DFT results

- thorium monoselenide, thin film exposing the (110) face, ≈10 Å thick, Th → Hf substitution at the outermost Th sites: DFT-r2SCAN density of states within about 0.2 eV of the Fermi level 0.590 states/eV per atom
- intermetallic YAu₂In, thin film exposing the (110) face, ≈7 Å thick, Au → Cu substitution at the outermost Au sites: DFT-r2SCAN density of states within about 0.2 eV of the Fermi level 0.527 states/eV per atom
- magnesium cadmium zinc oxide (MgCdZnO₃) [P2/m], V_O× (next to 2 Cd and 4 Mg), supercell of 24 atoms: B1WC computed widest gap near the Fermi level 2.207 eV, computed gap between filled and empty levels 2.207 eV
- Sc2SbSe [R-3m]: DFT-PBEsol (remark: without LO-TO splitting) highest zone-center phonon 244 cm-1
- intermetallic Y₄CoPd [C2/c]: DFT-PBEsol volume 24.1 Å³/atom
- AgIn₅S₄Se₄ [P-42m], Al_In (next to 2 S and 2 Se), 1 in every 10 substituted: DFT-HSE06 substitution energy -0.97 eV
- monoclinic strontium orthosilicate, Cd_Si, 1 in every 4 substituted: DFT-PBEsol (remark: doubtful: two programs disagree under PBEsol) net spin moment of the cell 2 μB, largest spin moment on one atom 0.538 μB
- scandium silver fluoride (ScAgF₄) [P2₁/c], (010)-oriented surface, 5.2-Å-thick slab: DFT (LDA) ionization potential 7.08 eV
- magnesium rhodium selenide (MgRh₄Se₈) [F-43m], (001)-oriented surface, 15.6-Å-thick slab: rMS-RPBEl density of states within about 0.2 eV of the Fermi level 0.574 states/eV per atom
- CaNi4O8 [R-3m], Si substituting for Ni (site 2 of 2), 1 in 8: WC (remark: doubtful: it includes the strain energy of another functional's geometry) substitution energy -5.57 eV
- CoB2SnO6 [R-3], Sb substituting for Sn, 1 in 4: HLE17 net spin moment of the cell 11 μB, largest spin moment on one atom 2.690 μB
- Mo₃WCo₂Ni₈Cu₂ [I4/mmm]: PET-OMat-S (machine-learned potential) volume 12.0 Å³/atom
- scandium nickel aluminum silicide (Sc₃NiAl₃Si₂), thin film exposing the (10-10) face, about 11 Å thick, orientation given in the ordered crystal's axes, with titanium in place of the outermost scandium: DFT-PBEsol work function 3.94 eV
- Hf2TaNbC4 [R-3m], neutral Nb vacancy, 32-atom cell: BEEF-vdW density of states within about 0.4 eV of the Fermi level 0.262 states/eV per atom
- strontium gallium telluride (SrGa₂Te₄) [Cccm], V_Te× (site 1 of 2), 28-atom cell, μ_i = μ_i(pure element): DFT-r2SCAN formation energy 2.12 eV
- FrNa₂AsS₄ [I-42m], (100)-oriented surface, 10.8-Å-thick slab: r²SCAN+D3(BJ) computed band gap 2.42 eV
- barium iron phosphide (BaFeP) [P4/nmm], V_P×, supercell of 24 atoms: DFT-PBEsol mean outward shift of the defect site's first shell of neighbours -0.108 Å, largest shift of a host atom 0.110 Å
- hafnium germanide (Hf₂Ge) [I4/mcm], Ga_Ge, 1 in every 8 substituted: DFT-HSE06 substitution energy 0.69 eV
- tantalum niobium germanide (TaNb₄Ge₃) [I4/mcm]: DFT-PBEsol volume 16.3 Å³/atom
- Sc4HfNi5 [P4/mmm]: DFT-r2SCAN lattice constant a 3.143 Å, lattice constant c 15.89 Å, density 6.895 g/cm³, mean distance to the nearest neighbour 2.710 Å, shortest distance between two atoms 2.671 Å
- InGa4As2Sb3 [Cm], neutral As-on-Ga antisite (next to 1 As and 3 Sb), 30-atom cell, from the pure elements: DFT-r2SCAN (remark: doubtful: it includes the strain energy of another functional's geometry) formation energy 1.89 eV
- LaY2In [I-4m2]: DFT-HSE06 density of states within about 0.4 eV of the Fermi level 0.965 states/eV per atom
- V₄GeSiN₂ [P-6m2], v_V× (site 2 of 2), 32-atom cell, μ_i = μ_i(pure element): DFT-r2SCAN formation energy 1.12 eV
- strontium gold antimonide (SrAu₄Sb) [F-43m], Oᵢ×, 24-atom cell, μ_i = μ_i(pure element): OFR2 (remark: doubtful: it includes the strain energy of another functional's geometry) formation energy -1.41 eV